CuDyO8W2 (P-1, no. 2) / r2SCAN / formation energy per atom: -2.47 eV atom⁻¹
La2Mg (I4/mmm, no. 139) / PBEsol / formation energy per atom: -0.04 eV atom⁻¹